First-principles data

Er10Mn13C18 in I-43m by DFT (r2SCAN) => mean Bader charge (Er) 1.80 e, mean Bader charge (Mn) 0.59 e, mean Bader charge (C) -1.42 e
Co4YLaB4 in P4/mmm, #123 by DFT (r2SCAN) => permittivity at 633 nm (ε1) 2.1, permittivity at 633 nm (ε2) 17
AuPd6Ba2Ge in C2/m, #12 by DFT (r2SCAN) => formation energy -0.58 eV/atom
VNbPaO6 in P-31c, #163 by r2SCAN+U => hole mass (in the ab plane) 22 m_e
Co2LaP2 in P4/nmm, #129 by DFT (r2SCAN) => states at the Fermi level per eV per atom of its element (La 5d) 0.44, states at the Fermi level per eV per atom of its element (La 4f) 0.081, states at the Fermi level per eV per atom of its element (Co 3d) 0.65, states at the Fermi level per eV per atom of its element (P 3p) 0.22
SnNiCoTi in F-43m, #216 by DFT (r2SCAN) => plasma frequency 1.66 eV, rms Fermi velocity 1.77 ×10⁵ m/s, resistivity times mean free path 36.9 ×10⁻¹⁶ Ω m²
Ga2Ag6Sr in P4/mmm, #123 by DFT (r2SCAN) => states at the Fermi level per eV per atom of its element (Sr 4d) 0.49, states at the Fermi level per eV per atom of its element (Ag 4d) 0.053, states at the Fermi level per eV per atom of its element (Ga 4s) 0.050, states at the Fermi level per eV per atom of its element (Ga 4p) 0.70
GaRh2LaGe in I4mm, #107 by DFT (r2SCAN) => bulk modulus 119 GPa
PuK2F6 in Immm, #71 by DFT (r2SCAN) => volume 16.8 Å³/atom
Nb4SiC2 in Cmcm, #63 by DFT (r2SCAN) => mean Bader basin volume (Nb) 13.4 Å³, mean Bader basin volume (Si) 18.6 Å³, mean Bader basin volume (C) 11.6 Å³
Ga3Pd2Sr in Cmcm, #63 by DFT (r2SCAN) => bulk modulus 85 GPa
CeTl2S3 in C2/m, #12 by r2SCAN+rVV10 => electron effective mass 38.00 m_e